DFT results

compound; symmetry; method; total energy with respect to the I41/amd-ordered phase [meV/atom]
LiSbSe2; Pmmm; r2SCAN; 50.66